Relaxed structures from a DFT study of the aqueous equilibrium [Hf(C2H3O2)(OH)(H2O)4]²⁺ + H2O ⇌ [Hf(C2H3O2)(OH)2(H2O)4]⁺ + H⁺; ligand, in any protonation state: acetate

They can include metastable forms and fragments. Learned potentials proposed many of the starting structures.

A dissolved species (2 C, 11 H, 1 Hf and 7 O atoms, charge +1, singlet), relaxed in B3LYP-D4 in a continuum of water:
21
pbc="F F F"
Hf -0.459 0.726 -0.717
O 1.308 -0.015 0.116
C 1.794 -1.087 0.668
C 3.214 -0.991 1.147
O 1.127 -2.131 0.79
H 3.539 -1.926 1.618
H 3.3 -0.157 1.862
H 3.866 -0.754 0.292
O -1.077 -1.411 -0.388
O -1.424 0.833 1.351
O -0.097 2.648 -0.463
O 0 0.548 -2.622
O -2.604 0.936 -1.326
H -2.904 0.568 -2.174
H -1.924 -1.644 0.025
H -0.121 -0.133 -3.297
H -0.127 3.264 0.281
H -2.002 0.132 1.695
H -1.753 1.674 1.708
H -0.337 -1.875 0.119
H -3.319 0.795 -0.683

A dissolved species (2 C, 13 H, 1 Hf and 8 O atoms, charge +1, singlet), relaxed in B3LYP-D4 in a continuum of water:
24
pbc="F F F"
Hf -0.607 -0.458 -0.339
O -0.033 1.113 1.284
C 0.822 1.661 0.523
C 1.633 2.838 0.96
O 0.982 1.146 -0.636
H 1.783 3.532 0.122
H 2.625 2.468 1.272
H 1.162 3.346 1.81
O -1.286 -2.303 -0.816
O 1.116 -1.403 -1.662
O -0.877 0.038 -2.578
O -1.769 -1.018 1.583
O 0.986 -1.4 1.055
O -2.237 0.717 -0.523
H -1.652 -0.411 2.333
H -2.127 -2.63 -0.471
H 1.222 -2.325 0.877
H -1.306 0.89 -2.757
H 1.109 -2.373 -1.699
H -2.73 0.963 0.272
H 2.023 -1.145 -1.429
H -0.077 -0.001 -3.127
H 0.846 -1.335 2.014
H -1.608 -1.91 1.931

A dissolved species (2 C, 15 H, 1 Hf and 9 O atoms, charge +1, singlet), relaxed in B3LYP-D4 in a continuum of water:
27
pbc="F F F"
Hf -0.32 0.505 -0.706
O -0.24 -2.63 1.205
C 0.701 -1.822 1.367
C 1.874 -2.167 2.248
O 0.737 -0.663 0.808
H 1.981 -1.398 3.029
H 2.796 -2.148 1.645
H 1.753 -3.155 2.71
O -1.869 -1.141 -0.145
O 1.948 0.556 -1.344
O 0.89 1.945 0.783
O -1.67 1.389 0.944
O -0.078 -0.814 -2.225
O -2.406 0.882 -1.697
O -0.265 2.266 -1.735
H 0.549 2.786 -1.762
H 2.541 0.255 -0.635
H 1.489 1.435 1.354
H -0.839 -1.34 -2.506
H -1.318 2.208 1.331
H -2.845 0.111 -2.091
H -1.36 -1.834 0.384
H 1.43 2.644 0.381
H -2.31 1.541 -2.405
H -2.601 1.558 0.722
H -2.626 -0.881 0.403
H 2.057 -0.088 -2.064

A dissolved species (2 C, 9 H, 1 Hf and 6 O atoms, charge +1, singlet), relaxed in B3LYP-D4 in a continuum of water:
18
pbc="F F F"
Hf -0.68 -0.039 0.82
O 1.073 1.222 0.393
C 1.002 1.06 -0.878
C 1.997 1.682 -1.796
O 0.057 0.316 -1.298
H 2.87 1.009 -1.845
H 1.581 1.789 -2.805
H 2.334 2.648 -1.398
O 0.569 -1.893 0.437
O -2.008 1.354 0.954
O -0.27 -0.367 2.72
O -2.259 -1.445 0.19
H 0.472 -0.859 3.099
H 0.636 -2.603 1.097
H -2.769 1.939 1.01
H -2.089 -2.337 -0.158
H 0.626 -2.309 -0.439
H -3.143 -1.166 -0.103

A dissolved species with 12 outer waters (2 C, 37 H, 1 Hf and 20 O atoms, charge +1, singlet), relaxed in B3LYP-D4 in a continuum of water:
60
pbc="F F F"
Hf 0.511 0.624 -0.278
O 1.37 2.358 1.162
C 2.369 2.543 0.411
C 3.472 3.488 0.758
O 2.415 1.844 -0.66
H 3.87 3.965 -0.147
H 4.285 2.899 1.216
H 3.133 4.239 1.482
O -0.702 -1.001 -0.729
O 1.954 -0.938 -1.343
O 0.49 1.023 -2.543
O -0.715 0.551 1.611
O 1.801 -0.363 1.248
O -0.861 2.102 -0.6
H -1.681 0.777 1.546
H -0.269 -1.867 -0.734
H 1.933 -1.34 1.141
H -0.318 1.472 -2.893
H 1.658 -1.236 -2.234
H -1.201 2.6 0.155
H 2.899 -0.645 -1.442
H 0.665 0.261 -3.141
H 1.737 -0.183 2.232
H -0.661 -0.284 2.149
O 1.277 2.709 3.873
H 1.287 2.71 2.886
H 0.401 3.042 4.118
O 2.136 -2.968 0.572
H 2.052 -2.544 -0.308
H 1.334 -3.503 0.673
O 4.421 0.151 -1.425
H 4.789 0.307 -2.308
H 3.929 0.972 -1.201
O 0.827 -1.392 -3.799
H -0.148 -1.532 -3.797
H 1.143 -1.561 -4.7
O -3.218 -1.402 0.186
H -3.71 -1.72 -0.607
H -2.283 -1.268 -0.128
O -3.168 -2.511 2.659
H -3.288 -3.472 2.622
H -3.248 -2.199 1.721
O -0.623 -1.692 3.111
H -0.046 -2.34 2.678
H -1.543 -2.055 3.008
O -4.309 -2.177 -2.248
H -4.375 -3.135 -2.378
H -3.461 -1.916 -2.681
O 1.605 -0.022 3.874
H 0.748 -0.476 3.972
H 1.415 0.941 3.994
O -3.363 1.018 1.379
H -3.822 0.933 2.228
H -3.496 0.148 0.923
O -1.864 -1.251 -3.163
H -1.468 -1.079 -2.265
H -2.053 -0.369 -3.521
O -1.793 2.437 -3.048
H -1.646 2.415 -2.064
H -2.594 1.914 -3.201

A dissolved species with 12 outer waters (2 C, 37 H, 1 Hf and 20 O atoms, charge +1, singlet), relaxed in B3LYP-D4 in a continuum of water:
60
pbc="F F F"
Hf -0.51 0.675 -0.093
O -0.626 2.163 1.733
C 0.28 2.913 1.243
C 0.733 4.149 1.952
O 0.787 2.551 0.135
H 1.377 4.759 1.308
H 1.293 3.847 2.852
H -0.141 4.727 2.285
O -0.945 -1.123 -1.013
O 1.639 0.104 -0.686
O -0.149 1.304 -2.278
O -2.244 -0.069 1.256
O 0.499 -0.339 1.655
O -2.117 1.827 -0.675
H -2.016 -0.133 2.215
H -1.553 -1.745 -0.565
H 0.886 -1.25 1.504
H -0.983 1.479 -2.784
H 1.757 -0.789 -1.073
H -2.813 1.908 -0.008
H 2.249 0.725 -1.172
H 0.38 0.675 -2.845
H -0.003 -0.387 2.503
H -2.555 -0.981 1.024
O 1.386 -2.816 1.282
H 1.465 -2.892 0.303
H 2.27 -3.032 1.664
O 1.282 -2.526 -1.426
H 0.373 -2.116 -1.389
H 1.316 -3.07 -2.226
O 3.342 1.77 -1.917
H 3.796 1.34 -2.658
H 2.767 2.459 -2.332
O -1.224 -0.31 3.768
H -1.474 -0.983 4.418
H -1.322 0.576 4.199
O -2.66 -2.641 0.579
H -3.478 -3.137 0.43
H -2.105 -3.168 1.213
O -1.423 -1.588 -3.638
H -1.332 -1.379 -2.67
H -2.108 -0.984 -3.963
O 3.795 -3.387 2.466
H 4.129 -4.275 2.262
H 4.51 -2.79 2.192
O 1.458 3.539 -2.852
H 1.431 3.648 -3.815
H 0.788 2.847 -2.657
O -0.944 -3.821 2.294
H -0.064 -3.534 1.942
H -0.918 -4.789 2.29
O -2.614 1.929 -3.256
H -2.659 1.918 -2.259
H -3.124 1.157 -3.545
O 1.041 -0.419 -3.956
H 0.192 -0.927 -3.996
H 1.641 -0.994 -3.456
O -1.359 2.323 4.369
H -1.145 2.406 3.409
H -2.256 2.677 4.461

A dissolved species with 12 outer waters (2 C, 35 H, 1 Hf and 19 O atoms, charge +1, singlet), relaxed in B3LYP-D4 in a continuum of water:
57
pbc="F F F"
Hf 1.263 0.403 -0.173
O 2.746 -0.891 0.617
C 2.856 -1.984 1.293
C 4.227 -2.313 1.813
O 1.878 -2.733 1.514
H 4.232 -3.269 2.35
H 4.558 -1.504 2.483
H 4.936 -2.348 0.971
O -0.064 -1.353 0.381
O 0.859 0.93 1.964
O 2.349 2.068 -0.27
O 1.478 -0.148 -2.059
O -0.666 1.317 -0.601
H -1.229 0.99 -1.366
H -0.867 -1.174 0.945
H 1.107 -0.839 -2.658
H 2.611 2.676 0.434
H 0.528 0.268 2.636
H 0.485 1.799 2.253
H 0.512 -2.017 0.86
H -1.293 1.576 0.133
O -0.485 3.003 3.058
H -0.538 2.613 3.971
H -0.24 3.935 3.16
O 1.389 1.891 -3.895
H 1.486 1.219 -3.173
H 1.133 2.708 -3.44
O -0.764 0.466 -4.842
H -1.132 0.742 -5.714
H -0.018 1.079 -4.632
O -1.667 -2.238 -1.82
H -1.079 -2.058 -1.059
H -2.003 -1.346 -2.061
O -2.311 1.911 1.4
H -1.759 2.425 2.044
H -3.101 2.442 1.22
O 1.162 -2.992 4.179
H 0.625 -3.782 4.342
H 1.467 -3.074 3.249
O -0.22 -0.658 3.813
H 0.23 -1.52 4.001
H -1.022 -0.867 3.285
O -2.179 0.406 -2.567
H -3.037 0.847 -2.652
H -1.737 0.476 -3.458
O -2.194 -0.777 1.9
H -3.028 -1.255 1.779
H -2.39 0.18 1.747
O -0.551 1.583 5.352
H -0.464 0.706 4.904
H -1.405 1.553 5.81
O 0.283 -1.91 -3.801
H -0.114 -1.17 -4.312
H -0.422 -2.164 -3.162
O -1.82 1.168 -7.307
H -2.741 0.877 -7.395
H -1.858 2.129 -7.443

A dissolved species with 12 outer waters (2 C, 35 H, 1 Hf and 19 O atoms, charge +1, singlet), relaxed in B3LYP-D4 in a continuum of water:
57
pbc="F F F"
Hf 1.078 0.733 0.329
O 2.952 0.569 1.29
C 3.893 -0.284 1.54
C 5.109 0.261 2.238
O 3.8 -1.488 1.227
H 5.861 -0.519 2.403
H 4.803 0.698 3.201
H 5.537 1.076 1.633
O 1.321 -1.462 0.279
O -0.089 0.118 2.142
O 0.828 2.636 0.912
O 1.708 1.039 -1.548
O -0.894 0.357 -0.543
H -0.975 0.321 -1.54
H 0.96 -2.06 -0.453
H 1.662 0.348 -2.241
H 0.884 3.013 1.801
H -0.59 -0.735 2.028
H -0.77 0.764 2.473
H 2.241 -1.728 0.539
H -1.66 0.91 -0.224
O -3.678 -0.758 -2.56
H -4.275 -0.193 -2.047
H -3.269 -1.367 -1.9
O -1.049 3.966 -0.617
H -0.746 3.669 -1.505
H -0.358 3.59 -0.019
O 1.059 -0.979 -3.461
H 1.377 -1.119 -4.366
H 0.179 -0.54 -3.542
O 0.01 2.804 -2.912
H 0.683 2.245 -2.451
H 0.504 3.333 -3.556
O 0.313 -2.907 -1.634
H 0.542 -2.321 -2.392
H -0.654 -2.794 -1.481
O -1.274 0.339 -3.164
H -2.231 0.097 -3.106
H -1.177 1.299 -3.32
O -2.76 2.102 0.233
H -2.254 2.879 -0.141
H -3.648 2.127 -0.153
O -2.355 -2.546 -0.887
H -2.831 -3.391 -0.882
H -2.186 -2.34 0.066
O -2.197 1.635 2.83
H -2.203 2.418 3.402
H -2.481 1.937 1.93
O -3.623 -0.705 3.178
H -4.485 -0.607 2.746
H -3.207 0.188 3.129
O 5.814 -3.32 1.742
H 5.413 -4.183 1.559
H 5.096 -2.669 1.565
O -1.726 -2.004 1.754
H -1.492 -2.829 2.206
H -2.488 -1.623 2.268
